[HSE06 with spin–orbit coupling] GaP0.625As0.375/gallium arsenide heterojunction on GaAs(001): Ec(GaAs) - Ec(GaAs0.375P0.625) = -0.216 eV, Ev(GaAs0.375P0.625) - Ev(GaAs) = -0.161 eV, calculated band gap of GaP0.625As0.375 = 1.68 eV, calculated band gap of GaAs = 1.30 eV
[r²SCAN+rVV10 with HSE06 band edges] KPrS2 (10-14) covered by titanium nitride (100) (remark: this method failed a lab check: a barrier's change between two metals on one substrate; 4f levels left out): n-type barrier height = 0.289 eV, p-type barrier height = 2.79 eV
[a learned potential, on a structure that it relaxed and DFT didn't] hexagonal Co2Hf3Zn3 (P-62m, No. 189), partner: MgO(001), face: (1 1 0): adhesion energy per unit area on MgO(001) from a machine-learned interatomic potential (geometry optimized with the same potential, not DFT) = 0.97 J/m^2
[r²SCAN+rVV10] LiGa (110) on a sodium telluride (111) substrate, fit 2: shortest interfacial contact distance = 2.61 Å, interfacial dipole energy = 1.25 eV
[r²SCAN+rVV10 with HSE06 band edges] Fm-3m Li2Se(111) on P63/mmc WSe2(0001): Ev(Li2Se) - Ev(WSe2) = -0.139 eV, Ec(Li2Se) - Ec(WSe2) = 2.12 eV
[r2SCAN meta-GGA] stack with a mixed oxide of lanthanum (75%) and phosphorus (25%) between amorphous SiO2 and amorphous HfO2 (remark: a learned potential made the glass): shift in threshold voltage = -0.515 V, added stack thickness Δt = 3.16 Å, energy relative to the crystalline oxide, normalised per cation = -0.787 eV
[r²SCAN+rVV10 with HSE06 band edges] TaRuSb (110)/boron phosphide (110) heterostructure: Ev(TaRuSb) - Ev(BP) = -0.0720 eV, Ec(TaRuSb) - Ec(BP) = -0.775 eV
[r²SCAN+rVV10 with HSE06 band edges] strontium nitride iodide (0001) covered by ruthenium (0001) (remark: this method failed a lab check: a barrier's change between two metals on one substrate): n-type barrier height = 0.785 eV, p-type barrier height = 2.01 eV
[r²SCAN+rVV10 with HSE06 band edges] 1L-GaS/arsenic (0001) (remark: this method failed a lab check: a barrier's change between two contacts, against spectra): n-type barrier height = 0.709 eV, p-type barrier height = 2.57 eV
[r²SCAN+rVV10] sodium (110)/orthorhombic perovskite-structured strontium hafnate (001) interface (remark: this method failed a lab check: a work of adhesion's change between two substrates): W_sep = 0.730 J/m^2, work of adhesion (lesser of the work of separation and twice the metal surface energy) = 0.526 J/m^2, Young contact angle θY = 0 degrees
[r²SCAN+rVV10] aluminum (100) on a copper niobium sulfide (100) substrate: shortest interfacial contact distance = 2.48 Å
[r²SCAN+rVV10 with HSE06 band edges] titanium dioxide (100) [P42/mnm]/monoclinic gallium oxide (100) heterostructure: Ev(TiO2) - Ev(Ga2O3) = 0.264 eV, Ec(TiO2) - Ec(Ga2O3) = -0.529 eV
[r²SCAN+rVV10] copper (111) on a thallium hexachloroplatinate (111) substrate: shortest interfacial contact distance = 2.31 Å, interfacial dipole energy = -0.794 eV
[r²SCAN+rVV10 with HSE06 band edges] platinum diarsenide (100) covered by rhenium (10-10) (remark: this method failed a lab check: a barrier's change between two metals on one substrate): n-type barrier height = 0.304 eV
[r2SCAN meta-GGA] HfTiN2 (P4/mmm), (001) surface: specific surface energy = 1.6 J/m^2
[r²SCAN+rVV10 with HSE06 band edges] indium phosphide (111)A/GST (0001) heterostructure, fit 2: Ev(InP) - Ev(Ge2Sb2Te5) = 0.0550 eV, Ec(InP) - Ec(Ge2Sb2Te5) = 1.10 eV
[r²SCAN+rVV10] Pnma CaMnO3(010) on Fm-3m LiCl(100): W_sep = 1.36 J/m^2, shortest interfacial contact distance = 1.96 Å, interfacial dipole energy = 0.279 eV
[r²SCAN+rVV10 with HSE06 band edges] R-3m Bi(01-12) on Aea2 Si2CN4(100) (remark: this method failed a lab check: a barrier's change between two metals on one substrate): n-type barrier height = 3.56 eV, p-type barrier height = 2.20 eV
[r²SCAN+rVV10 with HSE06 band edges] potassium tetrafluoroaluminate (102) covered by Pd3Sn (111) (remark: this method failed a lab check: a barrier's change between two metals on one substrate): n-type barrier height = 3.45 eV, p-type barrier height = 6.25 eV
[r²SCAN+rVV10 with HSE06 band edges] yttrium scandate (100)/ceria (110) heterostructure: Ev(YScO3) - Ev(CeO2) = -0.654 eV, Ec(YScO3) - Ec(CeO2) = 2.17 eV
[r²SCAN+rVV10] dinickel silicide (001) on a bismuth tantalate (010) substrate (remark: this method failed a lab check: work of separation): W_sep = 1.30 J/m^2
[r²SCAN+rVV10 with HSE06 band edges] zinc aluminate (110)/niobium iron antimonide (110) heterostructure: Ev(ZnAl2O4) - Ev(NbFeSb) = -3.36 eV, Ec(ZnAl2O4) - Ec(NbFeSb) = 1.42 eV
[r²SCAN+rVV10 with HSE06 band edges] bilayer with scandium oxybromide on top of W0.75Mo0.25S2: Ec(ScOBr) - Ec(Mo0.25W0.75S2) = 0.635 eV
[r2SCAN meta-GGA] gallium contact to AlGaAs2 (110): interfacial energy = 0.675 J/m^2